Computed values

[HSE] TiO2(B) (space group C2/m), under uniaxial strain of +0.5% in the [010] direction: calculated lowest direct bandgap = 4.568 eV; vs experiment: unstrained TiO2 (anatase, I41/amd): smallest direct gap 3.5 eV
[r²SCAN] Hf3Ti2In (space group Cmmm), at 3 GPa: lowest zone-centre optic mode frequency (negative when imaginary) = 101.9 cm⁻¹
[r²SCAN] tetragonal CsNa2SbS4 (space group I-42m): ΔEf = -1.03 eV atom⁻¹
[PET-OMat-S (machine-learned potential)] tetragonal Ti8Fe3Ni (space group P422): volume = 15.0 Å³/atom
[r²SCAN] α′-Ag3In (space group Pm-3m), +3.38% shear strain between [001] and [110]: lowest zone-centre optic mode frequency (negative when imaginary) = 87.56 cm⁻¹
[HSE] tetragonal TaIrPdNi (space group I-4m2): density of states within about 0.2 eV of the Fermi energy = 0.406 states/eV per atom, mean carrier speed at the Fermi energy = 5.161 10⁵ m/s
[rVV10] SnPS3 (space group R-3), -2% uniaxial strain along [11-20]: calculated lowest direct bandgap = 1.464 eV
[GGA-PBEsol] orthorhombic MgCd2Zn2Te5 (space group Imm2): ΔEf = -0.47 eV atom⁻¹